Computed values

According to HSE06, C on N's site with added H near the interface of Al2O3 on GaN(0001) (1.5 Å from the Al₂O₃/Ga-face GaN(0001) interface (interface 1), on the GaN side) (remark: one site in one model; includes a wider rearrangement of the stack; its depth differs with its charge; this method missed its lab check) has a +4/0 CTL relative to the GaN VBM of 0.49 eV.